At the DFT-r2SCAN level, a Zn atom (bonded to 4 O; 3.02 Å from the defect) at interstitial H (charge -1; as a hydroxyl; nearest metals Ga at 2.4 Å, Ga at 2.5 Å, Ga at 2.5 Å, Ga at 2.7 Å and Ga at 2.9 Å) in amorphous Ga-Zn oxide (Ga:Zn = 5:1) (remark: not checked against measurements; a learned potential made the glass; metals trap two of the electrons; includes a lasting rearrangement of the glass; without the cell's charged background, about 0.2 eV higher per unit of positive charge; with the core hole its sign may differ) shows an initial-state chemical shift of the Zn 1s binding energy from its mean in the defect-free film of 0.05 eV and a defect-induced initial-state shift in the Zn 1s binding energy of the same atom of -0.10 eV.

According to harmonic transition-state theory on r2SCAN+rVV10//rev-vdW-DF2, the reaction SiH3Cl* → SiH3* + Cl* on Si-terminated tetragonal WSi2(112) precovered with 6.4 Br per nm² (1.24 nm² cell) (remark: the same calculation in rev-vdW-DF2 missed its lab check on clean surfaces' barriers; the surface itself rearranges; the layer has a lower arrangement that the search missed; the layer rearranges into a higher form than its reference, and a lower one may exist) has a log10 kf(200 °C) in s⁻¹ of -7.5, a log10 kf(300 °C) in s⁻¹ of -4.1 and a log10 kf(400 °C) in s⁻¹ of -1.8.

According to r2SCAN on HSE06 geometries, the (F_O + W_Hf) complex in ordered Hf0.5Zr0.5O2 (space group Pc, monoclinic) (polar orthorhombic phase, Hf and Zr in alternate (001) planes, charge 0, spin 3/2, on the O site with 2 Hf and 1 Zr at a mean 2.11 Å, about C1 symmetry, nucleus: Zr with 7 O at 2.04 to 2.25 Å, 3.35 Å from the atom with the most spin) (remark: hardly checked against measurements for such a metal; the isotropic part is numerically unsure by about 3 MHz; the isotropic part lacks core polarization; in a test radical the isotropic part was over 25% off the all-electron value) has an a_iso(⁹¹Zr) of -5.66 MHz.

According to r2SCAN+rVV10, a freestanding HfO2 membrane with (100) faces and 6 cation layers, derived from the polar oIII polymorph (Pca2_1) (polar axis c, 1×2 cell, bare, doped with 1 N for O and 1 F for O per 51 Å² cell, dopants in the middle layers) (remark: not checked against measurements; the doped film is only metastable) has a shortest F–N distance of 2.54 Å and an average change in the vectors between bonded atoms far from any dopant of 0.02 Å.

At the rev-vdW-DF2 level, SiH2CH3 adsorbed on Si-terminated CoSi2(111) precovered with 2.7 Me-amd per nm² (1.49 nm² cell, Me-amd: N,N'-dimethylacetamidinate) (remark: this method missed its lab check on clean surfaces; an adsorbed state may be short-lived; the layer has a lower arrangement that the search missed; the clean surface's cell may differ in width) shows a shift in adsorption energy vs. the clean surface (positive if weaker) of -0.04 eV.

According to ωB97M-V/C-PCM//B3LYP-D4, the wet-etch step in which aqueous H3PO4 breaks the Si-O bond of SiH2(OSiH3)-OSiH3 (a cluster representing HSQ) (3 additional explicit H₂O, etchant at 1 mol L⁻¹, associative reaction path) (remark: this method missed its lab check) has a ΔGPC relative to isolated reactants (T = 25 °C) of 27.7 kJ/mol.

According to rev-vdW-DF2, the reaction Mo(CH2CHCH2)Cp(CO)2* → Mo(cyclo[CCHCHCHCH])(CH2CHCH2)(CO)2* + H* on Mo(321) (remark: this method missed its lab check; an adsorbate's ring lies on the surface, and has nearly left its metal) has a barrier height from the adsorbed reactant to the transition state of 0.93 eV.

At the ωB97M-V/SMD//B3LYP-D4 level, the second transition state in the aqueous cleavage of the Si-C bond of Si(OH)2F-CH3 (a cluster model of a low-k organosilicate) by water (helped by NH3) (3 further explicit waters, etchant at 1 mol/L, associative path; at this point: Si-C breaks and H transfer) shows a Si-C Wiberg bond order (bond to the leaving group) of 0.24, a central Si atomic charge (IAO) of 1.92 e and a charge of the departing C atom in the intrinsic atomic orbital basis of -0.98 e.

At the r2SCAN+rVV10 level, one Pt adatom at the A step of Ti(0001), the step with a square microfacet shows a step-foot site energy referenced to the terrace of -0.817 eV.

At the PBE0-D3(BJ)//ωB97X-D3(BJ) level, the product complex of the gas-phase abstraction Co(acac)2 + O → Co(CH3C(O)CHC(CH2)O)(acac) + OH (sextet; acac: acetylacetonate) (remark: not checked against measurements) shows a ΔH(298 K) relative to separated reactants of -173.5 kJ/mol.

According to HSE06 ΔSCF on r2SCAN+rVV10 geometries, a surface Ge atom (bonded to 3 Si, and to C of the adsorbate; 1.9 Å below the adsorbate-free surface's top heavy atom) beside reacted GaEt3 (split into C4H10ClGa (with Cl from the slab, on Cl) and C2H5 (on Ge)) on (2×1)-reconstructed Si0.5Ge0.5(100) with each dimer atom capped by a single Cl (adsorbed at an areal density of 0.82/nm²) (remark: its lab check passed, but had no case like this; one random arrangement of the alloy; a 3p hole stands in for the 3d one; other products may be lower) has a Ge 3d5/2 core ionization energy (relative to the vacuum level of the surface with no adsorbate, calibrated using one experimental peak) of 35.14 eV and a XPS chemical shift of Ge 3d5/2 from the substrate component of 0.02 eV.

At the r2SCAN with HSE06 band edges level, Ta_Si in hafnium orthosilicate (space group I4_1/amd, tetragonal) (remark: spin-orbit coupling matters here, and is left out; less sure for a partly filled d or f shell; an unsure finite-size correction; the carriers may be the host's own; a charge may not be stable; the host's gap may be too narrow; this method missed its lab check) shows an E(4-/5-) - E_VBM of 6.92 eV and an E_CBM - E(4-/5-) of 0.32 eV.

At the DFT-r2SCAN level, an O atom (neighbours Ga at 1.81 Å (which has 4 O), Ga at 1.87 Å (4 O), In at 2.17 Å (4 O); 2.36 Å from the defect) at interstitial H (charge -1; as H on metal; nearest metals Ga at 1.8 Å, In at 2.0 Å, In at 2.7 Å, Ga at 3.2 Å and In at 3.4 Å) in amorphous In-Ga oxide (In:Ga = 1:2) (remark: such values missed their lab check; a learned potential made the glass; usually not the lowest form at this charge) shows a ¹⁷O QCC (C_Q) of 4.91 MHz and a quadrupolar asymmetry of 0.42.

According to r2SCAN+rVV10, the reaction O-H* + O-SiH2Me* → (O)2SiHMe* + H2 (later ligand exchange; following O-H* + SiH3Me → O-SiH2Me* + H2; the grafted Si is bonded to one O of the surface) on amorphous SiO2 with 4.1 OH per nm² (1.45 nm² cell) (remark: one patch of a glass that a learned potential made) has a d(H–H) at the TS (bond formed) of 1.08 Å, a d(Si–O) at the TS (bond formed) of 1.84 Å, a d(H–O) at the TS (bond formed) of 1.29 Å, a TS bond length of the shorter of the two O–H bonds that are cleaved of 1.13 Å, a R(O-H) in the transition-state geometry, longer of the two bonds broken of 1.14 Å and a TS bond length of the Si–H bond that is cleaved of 1.68 Å.

According to DFT-HSE06, the (Mg_Ga + Mg_Ga) complex in gallium(III) nitride (charge -1, spin 1/2, about Cs symmetry, nucleus: Ga with 4 N at 1.91 to 1.96 Å, 3.7 Å from the atom with the most spin, mean of 2 alike) (remark: the isotropic part lacks core polarization) has a ⁶⁹Ga isotropic hyperfine coupling of -7.05 MHz and a ⁶⁹Ga anisotropic hyperfine parameter b (A∥ = a + 2b) of 0.32 MHz.

At the HSE06 on r2SCAN+rVV10 geometries level, a freestanding ZrO2 membrane with (110) faces and 8 cation layers, derived from the tetragonal P42/nmc polymorph (orientation given for a 3.6 × 3.6 × 5.2 Å bulk cell, each surface carrying 2 adsorbed H2O per 26 Å²) (remark: the same calculation in r2SCAN+rVV10 missed its lab check; the bare film is only metastable) shows an E_ads per H2O on the clean slab (negative if exothermic) of -1.494 eV.

According to HISS, N_O in dicopper oxide (space group Pn-3m, cubic) (total magnetic moment 1 μB for q = 0 and 0 μB for q = -1) (remark: such values missed their lab check) has a relaxation energy in charge state 0, from the equilibrium geometry of charge state -1 of 0.11 eV, a mean number of phonons emitted (Huang–Rhys factor) on relaxing in charge state 0 from the charge -1 geometry of 8.7, an accepting-mode phonon energy ħΩ for charge state 0, along the 0/-1 configuration coordinate of 9 meV, a relaxation energy in charge state -1, from the equilibrium geometry of charge state 0 of 0.13 eV, a mean number of phonons emitted (Huang–Rhys factor) on relaxing in charge state -1 from the charge 0 geometry of 10 and an accepting-mode phonon energy ħΩ for charge state -1, along the 0/-1 configuration coordinate of 10 meV.

At the RPBE//r2SCAN+rVV10 level, the reaction Li* + F* + NH3(g) → Li vacancy + Li(NH2)(g) + HF(g) at a top Li atom (originally bonded to 5 F) on LiF(100) surface (1.18 nm² supercell) (remark: r2SCAN+rVV10 missed its lab check on which materials etch) shows an energy of the overall reaction per atom removed of 4.87 eV.

According to transition-state theory on PBEsol, Ti_1 on Hf(0001) (remark: the same calculation in r2SCAN+rVV10 missed its lab check on barriers; only a scale, as the barrier is under 3 kT) has an adatom hop rate per path along the easy diffusion direction at 25 °C of 3.1e+11 s⁻¹, an adatom hop rate per path along the easy diffusion direction at 100 °C of 4.4e+11 s⁻¹, an adatom hop rate per path along the easy diffusion direction at 250 °C of 6.6e+11 s⁻¹ and an adatom hop rate per path along the easy diffusion direction at 400 °C of 8.3e+11 s⁻¹.

At the DD-r2SCAN level, the (As_Ge + V_Ge) complex in germanium (lowest formation energy configuration for each q) shows a relaxation volume ΔV_rel of the -2 charge state, Fermi energy at the valence band edge of -16.0 Å^3, a relaxation volume for q = -2, EF at the CBM of -31.5 Å^3, a lower bound over defect orientations of the formation energy change per unit tensile biaxial strain in the (001) plane, charge -2, Fermi level at VBM of 75 meV/%, a max. slope of formation energy vs. (001) biaxial tensile strain across orientational variants of the defect, q = -2, EF = VBM of 138 meV/%, a dE_f/dε for uniaxial stress ∥ [110] (ε > 0 in tension, q = -2, EF = E_VBM, min. over orientations) of 15 meV/% and a strain coefficient of the formation energy (tension positive) for uniaxial loading along [110] with free lateral relaxation, most positive over orientations, charge -2, Fermi level at EV of 120 meV/%.

According to r2SCAN-D4/SMD//B3LYP-D4 with no outer waters, the aqueous conversion of [La(C6H4O2)2(H2O)5]⁻ (distorted capped square antiprismatic, singlet, ligand bound by 4 phenolic O) to [La(C6H4O2)2(H2O)3]⁻ (capped octahedral, singlet, ligand bound by 4 phenolic O) (balanced by liquid water; ligand, in any protonation state: catecholate) (remark: not checked against measurements) has a standard Gibbs energy change (ΔG°, 25 °C) of -1.3 kJ/mol.

According to r2SCAN on r2SCAN+rVV10 geometries, the reaction W-O + HF → W-F + H-O of one molecule with one W-O bond in WO3 (amorphous) (at one W–O–W linkage of 126°, 1.76 Å breaking bond selected for a low-energy final state, target W bonded to 5 O, leaving O to 2 W) (remark: the same calculation in r2SCAN+rVV10 missed its lab check on reaction energies; a learned potential made the glass; its cells are open ones, with large voids; the search is unsure in glasses with a metal; the molecule falls apart with no barrier) has a ΔEr with respect to the isolated gas molecule and the empty glass host (exothermic if < 0) of -1.32 eV.

At the ωB97M-V/SMD//B3LYP-D4 with no outer waters level, the aqueous [Zr(C2H3O2)2(OH)3]⁻ ion (distorted pentagonal bipyramidal, singlet, ligand bound by 4 carboxyl O; ligand, in any protonation state: acetate) shows a net atomic charge of zirconium from intrinsic atomic orbitals of 1.69 e, a mean intrinsic atomic orbital charge per acetate ligand of -0.58 e, a mean IAO charge of the hydroxo ligands of -0.51 e and a most positive IAO partial charge among the hydrogen atoms of 0.391 e.

At the optB88-vdW//rev-vdW-DF2 level, the reaction CuCl* + Al* → AlCl* + Cu* on Al/Cu-terminated θ-CuAl2(101) (remark: the same calculation in rev-vdW-DF2 missed its lab check) shows a transition-state energy relative to the separately adsorbed reactants of 0.34 eV.